- Si0.5Ge0.5(100)-(2×1):H (one H bonded to each dimer atom), band of the Ge-H stretch of GeH bonded to three Si (one mode per cell) at the reacting site after the step Si-H* + Hf(NEtMe)4 → Si-Hf(NEtMe)3* + HNEtMe, cell covering 1.2 square nanometres: rev-vdW-DF2 (remark: one random arrangement of the alloy; the product may have lower forms) wave number (harmonic) 1956 cm^-1
- Ru(0001)-(2×2)-O (hcp hollow, 1/4 ML), band of the bend of CH bonded to two C and Pt (mixed with the C-C stretch of CH bonded to two C and Pt; the 3rd highest in wavenumber of 5 such; 3 modes per cell) at the reacting site after the step Pt(MeCp)Me3 → C9H15Pt* + H* (Pt(MeCp)Me3 dissociates at a C-H bond of the ring's methyl), cell covering 1.0 square nanometres: r2SCAN+rVV10 (remark: such values missed their lab check in r2SCAN+rVV10; the product may have lower forms) harmonic vibrational frequency (intensity-weighted average) 1062 cm^-1, harmonic frequency of the deuterated isotopologue (D replacing H) 781 cm^-1